{"compound": "monoclinic La5RuIr2", "space_group": "Cm", "method": "r2SCAN", "unscreened plasma energy of free electrons [eV]": 2.49, "least unscreened plasma energy over polarisations [eV]": 2.07, "lowest plasmon [eV]": 11.04, "sunlight absorbed by an opaque piece [%]": 45, "daylight through a 10 nm film [%]": 25, "width of hyperbolic range [eV]": 0.00}
{"compound": "orthorhombic Y3Ni2Zn9", "space_group": "Immm", "method": "r2SCAN", "unscreened plasma energy of free electrons [eV]": 3.67, "least unscreened plasma energy over polarisations [eV]": 2.97, "lowest plasmon [eV]": 13.48, "plasmonic quality −ε1/ε2 at 633 nm": 0.59, "sunlight absorbed by an opaque piece [%]": 34, "daylight through a 10 nm film [%]": 29}
{"compound": "tetragonal CaPd4In3", "space_group": "P4/mmm", "method": "r2SCAN", "unscreened plasma energy of free electrons [eV]": 6.72, "least unscreened plasma energy over polarisations [eV]": 6.45, "lowest plasmon [eV]": 11.34, "plasmonic quality −ε1/ε2 at 633 nm": 0.30, "sunlight absorbed by an opaque piece [%]": 33, "daylight through a 10 nm film [%]": 39}
{"compound": "trigonal NiPd2Sb6", "space_group": "P-31m", "method": "r2SCAN", "unscreened plasma energy of free electrons [eV]": 3.90, "least unscreened plasma energy over polarisations [eV]": 3.78, "lowest plasmon [eV]": 16.18, "plasmonic quality −ε1/ε2 at 633 nm": 0.40, "sunlight absorbed by an opaque piece [%]": 33, "daylight through a 10 nm film [%]": 17}
{"compound": "rhombohedral PdAu8Al6", "space_group": "R-3", "method": "r2SCAN", "unscreened plasma energy of free electrons [eV]": 5.48, "least unscreened plasma energy over polarisations [eV]": 5.43, "plasmonic quality −ε1/ε2 at 633 nm": 0.53, "sunlight absorbed by an opaque piece [%]": 28, "daylight through a 10 nm film [%]": 18, "width of hyperbolic range [eV]": 0.00}
{"compound": "hexagonal SrAg2In", "space_group": "P6_3/mmc", "method": "r2SCAN", "unscreened plasma energy of free electrons [eV]": 5.73, "least unscreened plasma energy over polarisations [eV]": 4.28, "lowest plasmon [eV]": 8.66, "plasmonic quality −ε1/ε2 at 633 nm": 0.73, "sunlight absorbed by an opaque piece [%]": 32, "daylight through a 10 nm film [%]": 47}
{"compound": "cubic TiCuZn2", "space_group": "F-43m", "method": "r2SCAN", "unscreened plasma energy of free electrons [eV]": 4.67, "lowest plasmon [eV]": 14.47, "sunlight absorbed by an opaque piece [%]": 50, "daylight through a 10 nm film [%]": 35, "mean interband ε2 from 800 to 2500 nm": 18}
{"compound": "cubic Ba2LaPtO6", "space_group": "Fm-3m", "method": "r2SCAN", "unscreened plasma energy of free electrons [eV]": 1.54, "lowest plasmon [eV]": 0.76, "width of clear window above plasmon [eV]": 0.64, "sunlight absorbed by an opaque piece [%]": 84, "daylight through a 10 nm film [%]": 92, "mean interband ε2 from 800 to 2500 nm": 0.71}
{"compound": "monoclinic Tl3Pb2BiSe6", "space_group": "C2/m", "method": "r²SCAN+rVV10", "unscreened plasma energy of free electrons [eV]": 3.46, "least unscreened plasma energy over polarisations [eV]": 3.35, "lowest plasmon [eV]": 1.02, "width of clear window above plasmon [eV]": 0.00, "sunlight absorbed by an opaque piece [%]": 55, "daylight through a 10 nm film [%]": 31}